{"formula": "Al3PAs2", "sg": "P3m1", "case": "Ge substituting for P, 1 in 4", "xc": "DFT (r2SCAN)", "remark": "doubtful", "net spin moment of the cell [μB]": 0.445, "largest spin moment on one atom [μB]": 0.058}
{"formula": "PbZnS2", "sg": "R3m", "case": "(11-20)-oriented surface, 7.8 Å film", "xc": "WC", "electron affinity [eV]": 3.5}
{"formula": "VTaC2", "sg": "R-3m", "case": "v_{V}⁰ center, 28-atom cell", "xc": "DFT-PBE", "density of states within about 0.4 eV of the Fermi level [states/eV per atom]": 0.388}
{"formula": "SnGe", "sg": "P3m1", "case": "Bi substituting for Sn (next to 4 Sn), 1 in 12", "xc": "RPBE", "density of states within about 0.4 eV of the Fermi level [states/eV per atom]": 0.177}